crystal, space group, case, method, relative surface-state contribution to the ballistic conductance (states with over 75% weight within 5 Å of the surface) [%]
nickel, Fm-3m, "free-standing 2.94 nm thick (100) film, 17 atomic layers thick, [011] transport at 300 K, states projected onto atom-centered spheres", DFT-PBEsol, 1
MoP, P-6m2, "free-standing 3.02 nm thick (0001) film, 19 atomic layers, both faces Mo-terminated, with 5.5 O atoms/nm² adsorbed in an ordered layer on the top face, 300 K, current along [11-20], by projection on atomic spheres", DFT-r2SCAN, 9
ScAl, Pm-3m, "free-standing 3.02 nm thick (111) film, 31 atomic layers, both faces Al-terminated, 300 K, current along [10-1], by projection on atomic spheres", DFT-r2SCAN, 12